First-principles data

reaction 2 Ir(acac)(CO)2(g) + 11 AlH3(N(CH3)3)(g) → Ir2Al9(s) + 2 AlH2(acac)(g) + 11 N(CH3)3(g) + 4 CO(g) + 29/2 H2(g), acac: acetylacetonate; ωB97M(2) with measured sublimation enthalpies and rev-vdW-DF2's formation energy of the solid (remark: the same calculation in ωB97M-V missed its lab check); Δ_rH(298 K): -3.95 eV
GaN, point defect S_{N}; HSE06 + a hydrogenic model with r²SCAN's band mass (remark: the host's gap may be too narrow; this method missed its lab check); E(+1/0) - E_VBM: 3.19 eV; E_CBM - E(+1/0): 0.03 eV; vs experiment: GaN (P63mc): defect level below the conduction band = 48 meV (for S, donor, S-implanted and annealed, uncertainty 10 meV, temperature-dependent Hall), defect level below the conduction band = 59 meV, or 0.059 eV (for S, donor, S on N site, near sulfide-treated surface)
a-Ga-Zn-O (cation ratio Ga:Zn = 1:2), Ga atom (with a share of the trapped electrons; neighbours O at 1.82, 1.96 and 1.97 Å; nearest metal Ga at 2.42 Å; 1.64 Å from the defect) at an O vacancy (charge 0; the missing O was bonded to 2 Ga and 2 Zn; nearest metals Ga at 1.6 Å, Ga at 1.7 Å, Zn at 2.6 Å, Zn at 2.8 Å and Zn at 3.3 Å); DFT (r2SCAN) (remark: such values missed their lab check; a learned potential made the glass; includes a lasting rearrangement of the glass; the sign means little, as η is near 1); C_Q (e²qQ/h) of ⁷¹Ga: -19.7 MHz; electric-field-gradient (EFG) asymmetry η: 0.95
gas-phase dissociative electron attachment e⁻ + InMe(SiH3) → InMe + SiH3⁻; PBE0-D3(BJ)//ωB97X-D3(BJ) (remark: not checked against measurements); E_th (thermochemical, 0 K): -0.17 eV
tetragonal MoSi2, point defect Cu_{Mo}; RPBE (remark: not checked against measurements); lowest eigenvalue of the elastic dipole tensor (positive for lattice expansion): -1.9 eV; intermediate eigenvalue of the elastic dipole tensor (positive for lattice expansion): 2.5 eV; elastic dipole tensor, max. principal value (> 0 for expansion): 2.5 eV
amorphous In2O3, O atom (neighbours In at 2.10 Å (which has 5 O), In at 2.17 Å (5 O), In at 2.27 Å (5 O), In at 2.39 Å (6 O); 2.72 Å from the defect) at an O vacancy (charge 0; the missing O was bonded to 4 In; nearest metals In at 2.0 Å, In at 2.0 Å, In at 2.4 Å, In at 2.7 Å and In at 4.0 Å), 1 eV broadening, energy scale calibrated to ZnO's measured peak; LAK with a full core hole on r²SCAN geometries (remark: such values missed their lab check; a learned potential made the glass; it may ionize in a larger cell); O K-edge absorption onset at a cross section of 0.25 Mb: 531.34 eV; O K-edge XAS centroid (528–548 eV): 537.96 eV; X-ray absorption peak energy E_p (O K edge, 1st of 3 peaks): 533.4 eV; hν at the 2nd of 3 O K-edge absorption maxima: 538.0 eV; position of the 3rd of 3 oxygen K-edge X-ray absorption peaks: 544.8 eV
amorphous Si3N4 with 4.3×10¹⁴ cm⁻² NH2 and 4.3×10¹⁴ cm⁻² NH, reaction Ru(tmm)(CO)3 → Ru(tmm)(CO)2* + CO (Ru(tmm)(CO)3 = tricarbonyl(trimethylenemethane)ruthenium) at a full inhibitor layer of benzotriazole (bound by benzotriazole + NH2* → C6H4N3* + NH3; 3.4 per nm²), less one molecule per cell,, A = 1.16 nm², P = 10 Pa; transition-state theory on ωB97M-V//r²SCAN+rVV10 (remark: not checked against measurements; an unconfirmed saddle; its edge-sharing tetrahedra may be unusually reactive; one patch of a glass that a learned potential made; the slab has a lower form; with estimated vibrations); Arrhenius activation energy for reaction from the adsorbed state (250 °C): 1.63 eV; log10 of the rate constant from the adsorbed state in s⁻¹ at 250 °C: -2.2; log10 of the backward rate constant (s⁻¹) at 250 °C: 5.6; log10 of the reaction probability per impingement at T = 250 °C: -13.0
the first transition state in the aqueous cleavage of the Ge-Si bond of Ge(SiH3)(OH)2-SiH3 (a cluster model of SiGe) by HF with HCl, 3 further explicit waters, etchant at 1 mol/L, its parts already together, associative path; at this point: Ge-F forms and H transfer; ωB97M-V/SMD//B3LYP-D4; Wiberg bond order (WBO) of the germanium–silicon bond to the leaving group: 0.95; IAO charge on the central Ge atom: 0.80 e; partial charge on the leaving silicon from intrinsic atomic orbital analysis: 0.47 e; WBI of the forming Ge–F bond: 0.19
amorphous In-Ga-Zn oxide (In:Ga:Zn = 2:1:1), O atom (bonded to 2 In and 2 Zn; 2.89 Å from the defect) at an O vacancy (charge 0; the missing O was bonded to 3 In and 1 Zn; nearest metals Zn at 1.7 Å, In at 2.1 Å, In at 2.1 Å, In at 2.6 Å and In at 3.5 Å); DFT (r2SCAN) (remark: not checked against measurements; a learned potential made the glass; with the core hole its sign may differ); O 1s XPS binding energy shift (initial-state approximation) referenced to the mean of all O sites in the defect-free film: 0.35 eV; initial-state oxygen 1s core-electron binding energy minus that of the same atom without the defect: -0.32 eV
anatase cell of 8 TiO2 units in which yttrium replaces 2 of the titanium atoms and chlorine replaces 2 of the oxygen atoms, minimum-energy configuration among those examined, no residual stress, sp. gr. P-1, anatase parent-cell axes (a ≤ b), monodomain at constant strain and 0 K; r²SCAN+rVV10 with PBEsol's Born charges and ε∞ (remark: this method missed its lab check; functionals give different forms of the anatase cell); b-axis large-signal dielectric constant κ for a ±1 MV/cm field swing: 50.3; ΔP_b from 0 to 1 MV/cm (E ∥ b): 4.37 μC cm⁻²; stored energy density ∫E dP from 0 to 1 MV/cm along b: 2.23 J/cm³
cubic diamond (C), point defect F_{C}; hybrid DFT (HSE06); PL band width W(300 K) for hole capture by the -1 state: 0.25 eV
InGaZnO4 in P2/m, interstitial N, Ga and Zn ordered in rows, charge +2, C1 symmetry, local vibrational mode: the 3rd highest of 3 found about its light atoms, mostly of atoms other than the defect's N; DFT (r2SCAN) (remark: its lab check passed, but had no case like this; further local modes may be missing); ν_harm(¹⁵N) − ν_harm(¹⁴N) for isotopic substitution of the defect N: -1.1 1/cm
Si0.5Ge0.5(001)/SiO2 heterostructure with the Si0.5Ge0.5 epitaxially strained to Si, Ge atom (bonded to 3 Si at 2.39 to 2.46 Å and 1 Ge at 2.49 Å; 0.5 Å into the Si0.5Ge0.5 from the interface) in a stack; PBEsol ΔSCF on HSE06 geometries (remark: atoms' shifts narrowly missed their lab check; one small model of the interface; the alloy is an ordered stand-in); Ge 2p binding energy shift relative to the average inside the Si0.5Ge0.5 layer: 0.08 eV; Ge 2p XPS shift (initial-state part, referenced to the average peak position inside the Si0.5Ge0.5): -0.02 eV; Ge 2p final-state shift vs. the mean BE inside the Si0.5Ge0.5 layer: 0.10 eV
CCHCHC on the Al/Ir-terminated (110) surface of IrAl; RPBE//rev-vdW-DF2 (remark: the same calculation in rev-vdW-DF2 missed its lab check); ΔE_f [CH4(g)/H2(g) reference]: 6.36 eV
HfSiO4 in I41/amd, Sn on Hf's site, charge -2; DFT (r2SCAN); mean Bader charge per atom for 4 O atoms lying 2.3 Å from the defect center: -1.49 e; mean Bader charge per atom for 4 O atoms lying 2.5 Å from the defect center: -1.50 e; mean Bader charge per atom for 2 Si atoms lying 3.0 Å from the defect center: 3.19 e; mean Bader charge per atom for 4 Hf atoms lying 3.6 Å from the defect center: 2.72 e; Bader charge of one Si atom 3.7 Å from the defect center: 3.18 e
m-ZrO2(001)/a-SiO2 heterostructure, Si atom (bonded to 4 O at 1.62 to 1.66 Å; 0.6 Å into the amorphous SiO2 from the interface) in a stack; PBEsol ΔSCF on HSE06 geometries (remark: atoms' shifts narrowly missed their lab check; one small model of the interface; the frozen core made Si's shifts 12% too large in test molecules); Si 2p chemical shift from the average binding energy in the bulk-like region of the amorphous SiO2: -0.67 eV; Si 2p BE shift due to initial-state effects, relative to the average BE inside the a-SiO2 layer: -0.07 eV; electronic relaxation contribution to the Si 2p BE shift from the average over interior silicon atoms of the amorphous SiO2: -0.60 eV
near-interfacial V_O defect with one N atom added, a-HfO2 on a-InGa3Zn2O8, distance from interface 1 into the amorphous HfO2: 0.2 Å; TASK (remark: one site in one model; one charge is only metastable; the glass itself may hold the carrier; includes a wider rearrangement of the stack; its depth differs with its charge; the same calculation in HSE06 missed its lab check); thermodynamic transition level ε(+2/+1) relative to the valence band maximum of amorphous InGa3Zn2O8: 2.73 eV
a shorted capacitor of polar (Pca21) Hf0.5Zr0.5O2 (001) between W(110) electrodes, 8 cation planes thick, ordered alloy, bcc W strained to fit the film, abrupt single-domain model, polarization counted from cubic fluorite, with 1/2 N added for each outermost cation at its top interface, polarized away from the top interface, planes counted from the interface that the polarization points away from; r²SCAN+rVV10 (remark: not checked against measurements); plane-resolved DOS at E = E_F in cation plane no. 7: 0.0079 per eV per cation; plane-resolved DOS at E = E_F in cation plane no. 8: 0.20 per eV per cation
dissociation of Rh(CH3CH(CH2)CH3)F3* into RhF3* and CH3CH(CH2)CH3* on Al/Rh-terminated RhAl(110); harmonic transition-state theory on rev-vdW-DF2 (remark: this method missed its lab check on barriers; an earlier saddle may be higher); log10 of the rate constant of the forward reaction in s⁻¹ at 200 °C: 1.1; log10 of the rate constant of the forward reaction in s⁻¹ at 300 °C: 3.3; log10 of the rate constant of the forward reaction in s⁻¹ at 400 °C: 4.8; log10 of the reverse rate constant in s⁻¹ at 300 °C, per site at unit coverages: 13.0
gas-phase dissociative electron attachment e⁻ + BH2(NHMe) → BH(NHMe)⁻ + H; PBE0-D3(BJ)//ωB97X-D3(BJ) (remark: not checked against measurements); E_th (thermochemical, 0 K): 4.49 eV
amorphous Ga2O3, Ga atom (bonded to 4 O at 1.82 to 1.87 Å) (the 3rd highest in coupling of 3 such), defect-free, quenched sample 2; r²SCAN with semicore states (remark: such values missed their lab check; a learned potential made the glass); C_Q (e²qQ/h) of ⁷¹Ga: -17.6 MHz
the second transition state in the aqueous oxidation of the Ge-Ge bond of GeH(OH)2-GeH3 (a cluster model of germanium) by H2O2, 3 further explicit waters, etchant at 1 mol/L, multistep oxidation; at this point: Ge-O forms, Ge-Ge breaks and O-O breaks; ωB97M-V/SMD//B3LYP-D4; Ge-Ge Wiberg bond order (bond to the leaving group): 0.76; IAO charge on the central Ge atom: 1.12 e; partial charge on the leaving germanium from intrinsic atomic orbital analysis: 0.25 e
gaseous chlorodiethylaluminium (AlEt2Cl), C atom (bonded to 2 H, C and Al; one of 2 alike), in the isolated-molecule limit; r²SCAN+rVV10; bonded C–H distance: 1.10 Å; r(C-C): 1.53 Å; bonded C–Al distance: 1.95 Å
SiO2 with an amorphous structure, reaction Si-O + NH3 → Si-NH2 + H-O of one molecule with one Si-O bond, site selected as typical, Si–O distance 1.61 Å, first shell of 4 O for the attacked Si and 2 Si for the leaving O, Si–O–Si = 158°; r²SCAN+rVV10 (remark: barely checked against measurements; a learned potential made the glass; probably about 0.2 eV too low, to judge by coupled cluster on molecules); TS energy (relative to the isolated molecule and bare glass): 1.70 eV